DFT results

DFT-PBEsol predicts that LiNbO2 (P63/mmc) (-1% biaxial strain in the (11-20) plane) has a lowest optical phonon frequency at Γ (imaginary shown as negative) of 74.32 cm-1, a relative permittivity εr (electronic contribution, averaged over directions) of 8.577 and a static refractive index n(0) averaged over directions of 2.929. DFT-PBEsol gives SrAg2Si2 (No. 139) (+2% biaxial strain in the (001) plane) a lowest optical phonon frequency at Γ (imaginary shown as negative) of 78.32 cm-1. spline MEAM (force field) predicts that open-framework Si (Si24) has a lowest optical phonon frequency at Γ (imaginary shown as negative) of 65.01 cm-1. DFT-PBEsol predicts that akimotoite (MgSiO3) (R-3) (+1.5% biaxial strain in the (0001) plane) has a lowest optical phonon frequency at Γ (imaginary shown as negative) of 275.6 cm-1. SevenNet-0 (machine-learned potential) gives MnCoPtNi (No. 47) a lowest optical phonon frequency at Γ (imaginary shown as negative) of 57.27 cm-1. rVV10 predicts that ordered AlAs0.5Sb0.5 (No. 160) has a lowest optical phonon frequency at Γ (imaginary shown as negative) of 58.31 cm-1. DFT-PBE predicts that Ba2SnZrO6 (P4/mmm) has a lowest optical phonon frequency at Γ (imaginary shown as negative) of 83.11 cm-1. GFN1-xTB (tight binding) gives WMoSe4 (P-6m2) (-0.75% biaxial strain in the (0001) plane) a lowest optical phonon frequency at Γ (imaginary shown as negative) of 21.20 cm-1. DFT-PBE gives ordered CuIn0.5Al0.5O2 (No. 10) a lowest optical phonon frequency at Γ (imaginary shown as negative) of 58.14 cm-1. DFT (LDA) predicts that zincblende BP (No. 216) (+3% biaxial strain in the (001) plane) has a lowest optical phonon frequency at Γ (imaginary shown as negative) of 786.8 cm-1. PET-OMat-S (machine-learned potential) predicts that Ti3Mo3Al2C4 (No. 156) has a lowest optical phonon frequency at Γ (imaginary shown as negative) of 65.18 cm-1. DFT-PBEsol gives ordered MgGe0.5Si0.5N2 (No. 82) a lowest optical phonon frequency at Γ (imaginary shown as negative) of 265.6 cm-1, a relative permittivity εr (electronic contribution, averaged over directions) of 4.766, a static refractive index n(0) averaged over directions of 2.183 and an optical anisotropy Δn (ne − no) of 0.084.